DFT results

r2SCAN meta-GGA run on monoclinic BiBrMnS2(1 0 0) surface (C2/m, #12), 6.2 Å thick layer (remark: not the ground state) finished: calculated band gap = 0.36 eV
HSE06 hybrid DFT run on tetragonal BeGeTe4Tl2(0 0 1) surface (I-42m, #121), 9.8 Å thick layer finished: calculated band gap = 0.70 eV
DFT-LDA run on Sc2ZrGa2 (P4/mbm), (100) surface, 11.4 Å film finished: calculated band gap = 0.00 eV
DFT-LDA run on orthorhombic Ir5Nb2Ta2 (Immm, #71) finished: calculated band gap = 0.00 eV